{"compound": "AgSbTe2", "space_group": "R-3m", "method": "sX-LDA", "remark": "doubtful: it includes the strain energy of another functional's geometry", "relative total energy (Cmmm phase taken as zero) [meV/atom]": -94.06}
{"compound": "3R-Ta₂CS₂", "system": "+1% (0001) biaxial strain", "method": "r²SCAN+D3(BJ)", "ε⊥ (normal to the (0001) plane) [%]": -0.714}